DFT results

GaP [F-43m], at the lattice parameters of GaAs
functional: HSE06
computed band-gap energy: 1.4 eV
measured: unstrained GaP (cubic, F-43m): band gap 2.26 eV (300 K)

SnGe3Se4 [Cm]
functional: r2SCAN
computed band-gap energy: 0.2 eV